Calculated properties

Within HSE06 on r2SCAN geometries, the metal atom (of those within 4 Å) whose 1s level changes most at an O vacancy (charge +2) in a-InGaZnO (In:Ga:Zn = 5:1:3) (remark: such values missed their lab check, which had only other elements; a learned potential made the glass; some sites aren't minima in HSE06; some sites include a lasting rearrangement of the glass) is found to have a mean abs(C_Q) of ¹¹⁵In over 13 sites where the atom is In of 282 MHz, a smallest absolute ¹¹⁵In quadrupole coupling constant C_Q among 13 sites where the atom is In of 132 MHz, a largest absolute ¹¹⁵In quadrupole coupling constant C_Q among 13 sites where the atom is In of 394 MHz and a ¹¹⁵In NQCC (C_Q) magnitude scatter (1σ, N = 13 In sites) of 73 MHz.
The metal atom (of those within 4 Å) whose 1s level changes most at interstitial H (charge +1) in amorphous In-Ga-Zn oxide (In:Ga:Zn = 1:1:2) was studied in HSE06 on r2SCAN geometries (remark: such values missed their lab check, which had only other elements; a learned potential made the glass; some sites include a lasting rearrangement of the glass), where its mean abs(C_Q) of ¹¹⁵In over 6 sites where the atom is In equals 200 MHz, its smallest absolute ¹¹⁵In quadrupole coupling constant C_Q among 6 sites where the atom is In equals 107 MHz, its largest absolute ¹¹⁵In quadrupole coupling constant C_Q among 6 sites where the atom is In equals 356 MHz and its ¹¹⁵In NQCC (C_Q) magnitude scatter (1σ, N = 6 In sites) equals 95 MHz.
A metal with a share of the trapped electrons at interstitial H (charge -1; with two electrons trapped on metals) in amorphous InGaZnO4 (cooled at 270 K/ps) was studied in HSE06 on r2SCAN geometries (remark: such values missed their lab check, which had only other elements; a learned potential made the glass; some sites may ionize in a larger cell; some sites aren't minima in HSE06; some sites include a lasting rearrangement of the glass; most sites are probably less stable than at charge +1), where its mean abs(C_Q) of ¹¹⁵In over 38 sites where the atom is In equals 320 MHz, its smallest absolute ¹¹⁵In quadrupole coupling constant C_Q among 38 sites where the atom is In equals 114 MHz, its largest absolute ¹¹⁵In quadrupole coupling constant C_Q among 38 sites where the atom is In equals 572 MHz, its ¹¹⁵In NQCC (C_Q) magnitude scatter (1σ, N = 38 In sites) equals 87 MHz and its absolute value of C_Q(¹¹⁵In), averaged over the 18 sites with 4-fold oxygen coordination equals 298 MHz.